Computed values

* the aqueous cleavage of the Si-N bond of Si(NH2)3-N(SiH3)2 (a cluster model of silicon nitride) by water, 3 further explicit waters, in pure water, associative path: ωB97M-V/SMD//B3LYP-D4 (remark: this method missed its lab check; probably overstates the barrier, as another protonated group would leave first; ωB97M-V's Si-N barriers are far below those from measured etch rates) gas-phase electronic energy component of the Gibbs free energy of activation at 25 °C 80.8 kJ mol⁻¹, contribution of implicit solvation to the free energy of activation at 25 °C 10.4 kJ mol⁻¹, ΔZPVE term in ΔG‡ (25 °C) -10.3 kJ mol⁻¹, thermal enthalpy correction to ΔG‡ (excluding ZPE) at 25 °C -4.4 kJ mol⁻¹, entropy correction (-TΔS) to the Gibbs activation energy at 25 °C 13.0 kJ mol⁻¹
* atomic F adsorbed on Si-terminated hexagonal MoSi2(10-11): rev-vdW-DF2 closest F(ads)–Si(surf) contact 1.64 angstrom
* hexagonal molybdenum hydride MoH in P63/mmc, hexagonal: rev-vdW-DF2 nearest-neighbour H-H distance 2.372 angstrom, nearest H–Mo separation 2.059 angstrom, nearest-neighbour Mo-Mo distance 2.909 angstrom
* pseudomorphic Ir/Al(111): DFT (PBEsol) (remark: the same calculation in r2SCAN+rVV10 missed its lab check on wetting) wetting energy per atom for monolayer 1 (relative to unstrained bulk metal, negative if wetting is favorable) -0.20 eV, ΔE per atom for adding monolayer 2 from unstrained bulk metal 0.72 eV, ΔE per atom for adding monolayer 3 from unstrained bulk metal 0.04 eV, energy per unit area to cover the bare substrate with one monolayer taken from the bulk metal -0.47 J m⁻², first-layer binding energy per atom with respect to isolated gas-phase atoms (positive if bound) 8.58 eV, burial energy per atom of the first monolayer, below the substrate's top layer -0.92 eV
* 180° domain wall on the (10-10) plane in wurtzite Al0.500Sc0.500N, IDB* (zigzag) domain wall, one random supercell of 216 sites, no configurational averaging: r²SCAN+rVV10 unit-cell parameter a in the single-domain state 3.381 angstrom, unit-cell parameter c in the single-domain state 4.825 angstrom
* SiBrN(CH3)2_ads → SiN(CH3)2_ads + Br_ads on silicon-terminated NbSi2(10-12): rev-vdW-DF2 (remark: this method missed its lab check) Ea from the adsorbed reactant 0.60 eV
* zinc blende Si0.5Ge0.5, H-P pair (H_i–P_Ge), atomically ordered alloy, global-minimum geometry for each charge state q: DD-r²SCAN (remark: not checked against measurements) defect relaxation volume for q = 0 0.0 Å3, rate of change of formation energy with (001) in-plane biaxial tensile strain at charge 0 0 meV/%, strain derivative of the defect formation energy for uniaxial stress along [110] (tensile strain positive), charge state 0, minimum over defect orientations -16 meV/%, strain derivative of the defect formation energy for uniaxial stress along [110] (tensile strain positive), charge state 0, maximum over defect orientations 16 meV/%
* single water molecule incorporated molecularly or as two hydroxyl groups in amorphous indium gallium zinc oxide (In:Ga:Zn = 1:4:1), at a site beside a void where it rests at charge 0 as two hydroxyls, with O bonded to Ga at 1.84 Å, Zn at 2.09 Å, and O bonded to In at 2.21 Å, In at 2.26 Å, In at 2.44 Å: HISS (remark: a learned potential made the glass; not checked against measurements, and a related check on crystals missed; one site in one model) relative energy of the two-OH form (intact molecule taken as zero) -1.10 eV
* one Cl atom on free-standing monolayer h-BN with a single B vacancy: RPBE-D3(0) on r²SCAN+rVV10 geometries (remark: r2SCAN+rVV10 missed the one such barrier measured; partly strain, at r2SCAN+rVV10's lattice constant) energy barrier from its landing spot through the sheet to the opposite side 2.12 eV, ΔE from the free atom to the saddle point for through-sheet diffusion -0.31 eV, energy relative to ½ Cl2 (at the transition state for passing through) 0.99 eV, energy relative to an adatom on the pristine sheet (at the transition state for passing through) 0.31 eV
* rutile O2Ti, H-H pair (H_i–H_i), charge +1, spin 1/2, about C1 symmetry, nucleus: H with 1 O at 0.98 Å and 1 Ti at 2.38 Å, part of the defect, 3.06 Å from the atom with the most spin: HSE06 hybrid DFT (remark: this charge is never the stable one) A_iso(¹H) 0.05 MHz, ¹H anisotropic hyperfine constant b (A∥ = a + 2b) 2.05 MHz, N↑ − N↓ in the atom's Voronoi cell 0.001 electrons
* orthorhombic nickel silicide NiSi in Pnma, orthorhombic, migration of the B interstitial, along the [100] axis of most rapid transport, exposed to B2H6 and H2 at 1 bar each, treated as a dilute solid solution with no compound precipitation: r²SCAN + harmonic transition-state theory (remark: not checked against measurements; a lower path may have been missed) log₁₀ of the permeability Φ (atoms m⁻¹ s⁻¹) at 100 °C -12.7, log₁₀ of the permeability Φ (atoms m⁻¹ s⁻¹) at 400 °C 5.4, log₁₀ of the permeability Φ (atoms m⁻¹ s⁻¹) at 800 °C 13.9
* orthorhombic Al-Ni compound Al3Ni in Pnma, orthorhombic, randomly distributed substitutional Ni on Al sites, Al-site fraction 8%, overall site fraction 6.2/100: LDA on PBEsol geometries (remark: the lattice partly rebuilt itself on relaxing; a cell changed shape, which a film might not allow) N(EF) 0.35 states/(eV atom)
* BI3 on the (110) surface of molybdenum precovered with 23.2 boron atoms per nm², periodic surface cell of 1.12 square nanometres: rev-vdW-DF2 (remark: an adsorbed state may be short-lived) q_ads (Bader) 0.03 e, ΔΦ_ads -0.80 eV, maximum harmonic vibrational wavenumber of the adsorbate 673 cm⁻¹
* low-cristobalite SiO2(101) (single-silanol coverage: 4.9 nm⁻²), band of the antisymmetric C-H stretch of CH3 bonded to Ga (4 modes per cell) at the reacting site after the step O-H* + GaMe3 → O-GaMe2* + CH4, slab model with a cell area of 1.6 nm²: r²SCAN+rVV10 (remark: the product may have lower forms) average interatomic distance in the bonds that stretch 1.092 angstrom, longitudinal Cartesian force constant between the bonded atoms 30.5 eV/Å²
* CCHCO adsorbed on the Rh (211) facet: r²SCAN+rVV10//rev-vdW-DF2 (remark: the same calculation in rev-vdW-DF2 missed its lab check; the slab's lower magnetic state isn't used) formation energy relative to CH4(g), H2O(g) and H2(g) 3.47 eV
* In-Zn-O in the amorphous phase (In:Zn at. ratio 1:1), Zn atom (bonded to 4 O at 1.87 to 2.09 Å), quenched, defect-free, sample ID 4: r2SCAN meta-GGA (remark: such values missed their lab check; a learned potential made the glass) QCC C_Q for Zn-67 28.5 MHz, quadrupole asymmetry parameter η 0.72
* ethylenediamine-assisted hydrolysis of the Si–Si bond in the silicon cluster model Si(OH)3-SiH3 in aqueous solution, microsolvated by 3 extra waters, 1 mol/L etchant, associative route: ωB97M-V/SMD//B3LYP-D4 (remark: this method missed its lab check; a structure keeps a stray imaginary mode) ΔG(separated reactants → H-transfer TS3) at 25 °C 8.9 kJ mol⁻¹
* gas-phase dissociative electron attachment e⁻ + InH2(OMe) → InH2⁻ + OCH3: B2GP-PLYP-D3(BJ)//ωB97X-D3(BJ) (remark: not checked against measurements) thermochemical threshold Eth(0 K) 2.05 eV
* an isolated pair of neutral Pd and Cd atoms, lowest electronic state found, relative to the separate atoms: scalar-relativistic CCSD(T) (remark: not checked against measurements) interaction energy at a separation of 1.5 Å 28.60 eV, interaction energy at a separation of 1.6 Å 17.94 eV, interaction energy at a separation of 1.8 Å 6.406 eV, interaction energy at a separation of 2 Å 1.617 eV, interaction energy at a separation of 2.2 Å -0.226 eV, interaction energy at a separation of 2.4 Å -0.802 eV
* originally adsorbate-free amorphous Al2O3 following oxygen-to-chlorine exchange (7.2 O removed per nm², 2 Cl added per O removed), in-plane supercell area: 1.11 nm2: r²SCAN+rVV10 (remark: a rebuilt layer, which a real surface needn't reach; one patch of a glass that a learned potential made) vacuum potential energy step change from the unmodified surface, relative to the deep-slab potential 1.84 eV
* oxygen vacancy containing a single hydrogen atom, low-density amorphous InGaZnO4, 5.24 g/cc, Ga–H configuration (1.55 Å), 2.72 Å between H and the closest O, charge state q = -1: r2SCAN meta-GGA (remark: a learned potential made the glass; this method's wavenumbers just missed their lab check) wavenumber of the stiffest harmonic H mode 1965 cm⁻¹, H Bader charge -0.41 e
* gas-phase dissociation InMe(OEt) → In(OEt) + CH3: B2GP-PLYP-D3(BJ)//ωB97X-D3(BJ) (remark: not checked against measurements) BDE at 0 K 0.53 eV
* TeOF3⁺ → TeF3⁺ + O (gas phase): ωB97M-V//ωB97X-D3(BJ) (remark: not checked against measurements; a ground state's spin is unsure) dissociation energy (T = 0 K) 0.43 eV
* bare ruthenium(0001), reaction Hf(NEtMe)4 → C12H31HfN4* + H* (by C-H scission; Hf(NEtMe)4 = tetrakis(ethylmethylamido)hafnium) at a full inhibitor layer of 3-hexyne (bound by hexyne → C6H9* + ½ H2; 3.2 per nm²), 1.57 nm² periodic slab model: r²SCAN+rVV10 Bader charge on the reacting C atom in the transition state -0.21 e, Bader charge on the reacting H atom in the transition state -0.04 e
* hydroxylated bixbyite Y2O3(111) with a bridging OH coverage of 3.1 per nm², in which 0.5 OH per nm² have been replaced by Cl, in-plane supercell area: 1.94 nm2: r²SCAN+rVV10 (remark: from a provisional projection) ICOHP(Cl-Y), mean for added Cl bonded to 3 Y -1.95 eV, mean Cl-Y bond order (ICOBI) for added Cl bonded to 3 Y 0.29
* protolytic elimination of HF from BF3 + HCl to form BClF2 in the gas phase: transition-state theory with Eckart tunneling on PBE0-D3(BJ)//ωB97X-D3(BJ) (remark: the same calculation in ωB97M-V missed its lab check on rates) log₁₀ of the rate coefficient in cm³ molecule⁻¹ s⁻¹ at 100 °C in the high-pressure limit -27.2, log₁₀ of the rate coefficient in cm³ molecule⁻¹ s⁻¹ at 200 °C in the high-pressure limit -24.1, log₁₀ of the rate coefficient in cm³ molecule⁻¹ s⁻¹ at 300 °C in the high-pressure limit -22.1, log₁₀ of the rate coefficient in cm³ molecule⁻¹ s⁻¹ at 400 °C in the high-pressure limit -20.6
* atomic hydrogen adsorbed on NiAl(110) exposing both Al and Ni atoms: rev-vdW-DF2 q_ads (Bader) -0.42 e, change in work function due to adsorption of one adsorbate per 0.94 nm² -0.04 eV, maximum harmonic vibrational wavenumber of the adsorbate 1069 cm⁻¹
* cubic Sr-Pb compound SrPb3 in Pm-3m, cubic, r2SCAN-relaxed structure: HSE06 hybrid DFT (remark: the lattice has imaginary phonons at 295 K in one or more functionals) ballistic conductance per unit area across the (001) plane 0.293 ×10¹⁵ S/m², ballistic conductance per unit area across the (110) plane 0.305 ×10¹⁵ S/m², ballistic conductance per unit area across the (111) plane 0.302 ×10¹⁵ S/m²
* the aqueous cleavage of the Si-Ge bond of Si(SiH3)2(OH)-GeH3 (a cluster model of SiGe) by HF, 3 further explicit waters, etchant at 1 mol/L, associative path: ωB97M-V/SMD//B3LYP-D4 (remark: this method missed its lab check; ωB97M-V's barriers for Ge and SiGe are far above those from measured etch rates) gas-phase electronic energy component of the Gibbs free energy of activation at 25 °C 68.0 kJ mol⁻¹, contribution of implicit solvation to the free energy of activation at 25 °C -50.8 kJ mol⁻¹, ΔZPVE term in ΔG‡ (25 °C) 5.0 kJ mol⁻¹, thermal enthalpy correction to ΔG‡ (excluding ZPE) at 25 °C 0.0 kJ mol⁻¹, entropy correction (-TΔS) to the Gibbs activation energy at 25 °C 50.9 kJ mol⁻¹
* otherwise clean GaN(11-20), reaction CH3* + H* → CH4(g) (recombinative desorption) at two bonded surface atoms (Ga-CH3 and N-H), 1.14 nm² cell: RPBE//r²SCAN+rVV10 (remark: not checked against measurements) ΔE_rxn (separated products) 0.35 eV, reaction energy to the adsorbed products, before desorption 0.52 eV, E_des of the gaseous product -0.17 eV
* reaction C2* → 2 C* on Si-terminated IrSi(011) (axes b < a < c): optB88-vdW//rev-vdW-DF2 (remark: not checked against measurements) reaction energy at infinite separation of the adsorbed species 1.66 eV
* non-crystalline Si3N4 functionalized with NH2 at 4.3 groups/nm² and NH at 4.3 groups/nm², surface Si atom (bonded to 3 N, and to O of the adsorbate; 1.4 Å below the adsorbate-free surface's top heavy atom) beside intact adsorbed RuO4, coverage 0.86 × 10¹⁴ cm⁻²: PBEsol ΔSCF on r²SCAN+rVV10 geometries (remark: its lab check passed, but had no case like this; one small patch, and a learned potential made the glass; the surface is metastable, as it has a lower form; a bond of the surface opens) EB(Si 2p3/2) (adsorbate-free surface E_vac = 0, calibrated to one experimental line) 105.49 eV, XPS chemical shift of Si 2p3/2 from the substrate component 0.38 eV